r²SCAN+rVV10 gives MgIn2Sb2 (R-3m) a net magnetic moment μ of 0.00 μB/atom. DFT (r2SCAN) predicts that Sc2O3 (C2/m) has a net magnetic moment μ of 0.00 μB/atom. r²SCANh predicts that orthorhombic PbZrO3 has a net magnetic moment μ of 0.00 μB/atom. DFT (r2SCAN) predicts that Nb3Ru (Pm-3n) has a net magnetic moment μ of 0.00 μB/atom. DFT (r2SCAN) predicts that BaSbTe3 (P2_1/m) has a net magnetic moment μ of 0.00 μB/atom. DFT (r2SCAN) predicts that La3NiO4 (P3m1) (remark: the magnetic order is undecided) has a net magnetic moment μ of 0.02 μB/atom. vdW-DF-cx predicts that HfGeS3 (Pnma) has a net magnetic moment μ of 0.00 μB/atom. r²SCAN+rVV10 predicts that Na3CdBiO (Cmcm) has a net magnetic moment μ of 0.00 μB/atom. DFT (r2SCAN) predicts that K4BN2Cl (P21) has a net magnetic moment μ of 0.00 μB/atom. DFT (r2SCAN) predicts that OsNbO4 (I4_1/a) has a net magnetic moment μ of 0.00 μB/atom. DFT (r2SCAN) gives Sc2GaN3 (R3m) a net magnetic moment μ of 0.00 μB/atom. DFT (r2SCAN) predicts that TaO2F (P3_121) has a net magnetic moment μ of 0.00 μB/atom. DFT (r2SCAN) gives AgPt2S3 (P4_2/mmc) a net magnetic moment μ of 0.00 μB/atom. r²SCAN+rVV10 gives TiAuP (Pm) a net magnetic moment μ of 0.00 μB/atom. r²SCAN+rVV10 predicts that In2Sn2O5 (P2/c) has a net magnetic moment μ of 0.00 μB/atom. DFT (r2SCAN) predicts that Fe2AgGe (I4/mmm) has a net magnetic moment μ of 0.00 μB/atom.